According to transition-state theory on rev-vdW-DF2//r2SCAN+rVV10 (no better than guessing on published processes), the initial uptake of MoCl5 after the inhibitor (dimethylamino)trimethylsilane (100 Pa; a full layer wherever it stays) on bare C54-TiSi₂(001) vs. a-SiO₂ (4.1 OH/nm²) (precursor partial pressure 10 Pa) (remark: this method missed its lab check on sticking probabilities; first steps on ideal surfaces, not a film's selectivity; one patch of a glass that a learned potential made; the slab has a lower form; this approach missed its lab check on selectivity) has a log₁₀ of the uptake-rate ratio of TiSi₂(001) to SiO₂ at 250 °C of 17.3.